PBEsol gives the (111) ZnReSiO₂N₂ surface [Cm, monoclinic] (remark: may be polar) a surface energy γ of 1.66 J/m^2.

r²SCAN gives Cu4Pd12S7 [I-43m] a B_0 of 137 GPa.

r2SCAN+D4 gives AgMo₆Te₆ [C2/m, monoclinic] a B_0 of 35 GPa.

r2SCAN+U predicts that monoclinic wolframite-type CuWO₄ has a magnetization M of 0.00 μB per atom.

r²SCAN predicts that Sr₆Mn₂Fe₂O₁₃ [P4/mmm, tetragonal] has an atomic volume of 12.8 Å3/atom.

r²SCAN predicts that MgGaCrO₄ [Imma, orthorhombic] has a theoretical density of 4.81 g/cm3, an E_hull (compound itself excluded from the hull) of 24 meV atom⁻¹ and a cohesive energy of 5.27 eV atom⁻¹.

r²SCAN predicts that the (112̄3) Zr₂W₃Re surface [R3̄m, rhombohedral] has a surface energy γ of 3.16 J/m^2.

HSE06 gives SnWO₄ [I4₁/amd, tetragonal] a calculated minimum direct band gap of 3.47 eV and a calculated band gap including spin-orbit coupling of 3.41 eV. Experimentally, SnWO4 (β (cubic), P213) has a band gap of 2.7 eV (direct, approximate). Experimentally, SnWO4 (β, P213) has an optical gap of 2.91 eV (powder, microcubes).

r²SCAN gives InGaP₂ [I4̄2d, tetragonal] a calculated energy band gap of 1.48 eV. Experimentally, InGaP2 (phase not stated) has a band gap of 1.83 eV (p-type layer in tandem cell).

r²SCAN predicts that CaBiZnVO₆ [Pnma, orthorhombic] has a B_0 of 78 GPa.

r²SCAN predicts that Hf2TiNb4C5 [P-1] has an atomic volume of 13.2 Å3/atom.

r²SCAN predicts that the (201) surface of Zr2Co5AlB2 [P4/mbm] has a surface energy γ of 2.54 J/m^2.

r²SCAN predicts that the (101̄0) MnGe surface [P6₃/mmc, hexagonal] (slab: large) has an E_ads(H) from r2SCAN of -0.18 eV, a DFT-r2SCAN CO adsorption energy of -0.92 eV and a r2SCAN adsorption energy of H relative to that of CO of 0.75 eV.

PBEsol gives the (112) Be₂BPN₄ surface [I4̄, tetragonal] a surface energy γ of 2.92 J/m^2.

r²SCAN gives the (201) Zr₅Ge₂ surface [C2/c, monoclinic] a WF of 3.83 eV.

r²SCAN gives Ni₆GaGe₂Sb [Cmcm, orthorhombic] a formation energy from the elements of -0.20 eV atom⁻¹.

r2SCAN+rVV10 gives HgCd₄Se₅ [P3m1, trigonal] a B_0 of 54 GPa.

r²SCAN predicts that BeCN2 [Cmc21] has a theoretical density of 2.69 g/cm3, an E_hull (compound itself excluded from the hull) of -86 meV atom⁻¹ and a cohesive energy of 5.83 eV atom⁻¹.

r²SCAN predicts that the (100) Mo₃Ge₂Si₄ surface [Fmmm, orthorhombic] has a surface energy γ of 2.10 J/m^2.

an optimally tuned hybrid (PBE-based, with a spin-orbit correction) predicts that wolframite-type GaTaO₄ [P2/c, monoclinic] has a calculated lowest direct band gap minus fundamental band gap from the optimally tuned hybrid of 0.21 eV.

r2SCAN+U predicts that Cs₂LiCeF₆ [Fm3̄m, cubic] has an atomic volume of 17.9 Å3/atom.

r2SCAN+rVV10 gives TaHO₂ [R3m, rhombohedral] a calculated energy band gap of 3.43 eV.

HSEsol predicts that Na₂HSiTe₃O₁₂F [Cm, monoclinic] has a calculated minimum direct band gap of 3.23 eV, a calculated band gap including spin-orbit coupling of 3.02 eV, a theoretical density of 4.72 g/cm3 and an E_hull (compound itself excluded from the hull) of 24 meV atom⁻¹.

r²SCAN gives the (0001) YCo surface [R3̄m, rhombohedral] a WF of 2.95 eV.